Ni5Ti4Ge4 [P-43m, #215] was studied in PBE, where its magnetic moment per atom equals 0.00 Bohr magnetons per atom.
Within PBE, Be2CuBS4 [I-4, #82] is found to have a magnetic moment per atom of 0.00 Bohr magnetons per atom.
Nb4Ti8Mg6N17 [I41/a, #88] was studied in r2SCAN, where its magnetic moment per atom equals 0.00 Bohr magnetons per atom.
Th3Ge2 [P4/mbm, #127] was studied in PBE, where its magnetic moment per atom equals 0.00 Bohr magnetons per atom.
Within r²SCAN+rVV10, KBaCO3F [P-6m2, #187] is found to have a magnetic moment per atom of 0.00 Bohr magnetons per atom.
Within PBE0, Lu5B3O12 [P63/m] is found to have a magnetic moment per atom of 0.00 Bohr magnetons per atom.
half-Heusler IrNbGe was studied in r2SCAN, where its magnetic moment per atom equals 0.00 Bohr magnetons per atom.
Within PBE, T2-Ta5SiB2 is found to have a magnetic moment per atom of 0.00 Bohr magnetons per atom.
MgBaN2H2 [I4/mcm, #140] was studied in HSE06, where its magnetic moment per atom equals 0.00 Bohr magnetons per atom.
CoZn [Pm-3m] was studied in PBE, where its magnetic moment per atom equals 0.32 Bohr magnetons per atom.
Within r2SCAN, ZnCu2NiLi2 [C2/m, #12] is found to have a magnetic moment per atom of 0.00 Bohr magnetons per atom.
Within r²SCAN+U, VCrGaLiO7 [P1, #1] (remark: the magnetic order is undecided) is found to have a magnetic moment per atom of 0.09 Bohr magnetons per atom.
Within r2SCAN, CrLiTe2 [P-3m1, #164] is found to have a magnetic moment per atom of 0.00 Bohr magnetons per atom.
Within r²SCAN+U, GdFe3(BO3)4 [R32] is found to have a magnetic moment per atom of 0.00 Bohr magnetons per atom.
OsSr2H6 [Fm-3m, #225] was studied in PBE, where its magnetic moment per atom equals 0.00 Bohr magnetons per atom.
SnGaLi [P63mc, #186] was studied in r2SCAN, where its magnetic moment per atom equals 0.00 Bohr magnetons per atom.
Cd2SiO4 [Fddd, #70] was studied in PBE, where its magnetic moment per atom equals 0.00 Bohr magnetons per atom.
SnRhHf [P-62m, #189] was studied in r2SCAN, where its magnetic moment per atom equals 0.00 Bohr magnetons per atom.
Ni16FeMg3La4 [P-43m, #215] was studied in r2SCAN, where its magnetic moment per atom equals 0.29 Bohr magnetons per atom.
NiCuCsF6 [Imma, #74] was studied in r2SCAN, where its magnetic moment per atom equals 0.00 Bohr magnetons per atom.
Ce3B2N4 [Immm, #71] was studied in PBE, where its magnetic moment per atom equals 0.00 Bohr magnetons per atom.
WCuO3F2 [Cc, #9] was studied in r2SCAN, where its magnetic moment per atom equals 0.00 Bohr magnetons per atom.
Zn3PtMg4Ba2 [P4mm, #99] was studied in r2SCAN, where its magnetic moment per atom equals 0.00 Bohr magnetons per atom.
HgCuRb2Br6 [C2/c, #15] was studied in r²SCAN+rVV10, where its magnetic moment per atom equals 0.00 Bohr magnetons per atom.
Within r²SCAN+U, Na5Mn4O10 [P1] is found to have a magnetic moment per atom of 0.00 Bohr magnetons per atom.
In2CdSe4 [I-42m, #121] was studied in r2SCAN, where its magnetic moment per atom equals 0.00 Bohr magnetons per atom.
GaY2LaO6 [Cc, #9] was studied in r2SCAN, where its magnetic moment per atom equals 0.00 Bohr magnetons per atom.
Within r2SCAN, CuPrO2 [R-3m, #166] (remark: 4f moments left out) is found to have a magnetic moment per atom of 0.00 Bohr magnetons per atom.
Within PBE, ordered Ga0.5Al0.5N [Pna21, #33] is found to have a magnetic moment per atom of 0.00 Bohr magnetons per atom.
Within r2SCAN, V2NaO5 [C2/m, #12] is found to have a magnetic moment per atom of 0.00 Bohr magnetons per atom.
EuCa4O5 [I4/m, #87] was studied in r2SCAN, where its magnetic moment per atom equals 0.70 Bohr magnetons per atom.
Mn2PrAs3O12 [P3, #143] was studied in r2SCAN (remark: 4f moments left out; the magnetic order is undecided), where its magnetic moment per atom equals 0.00 Bohr magnetons per atom.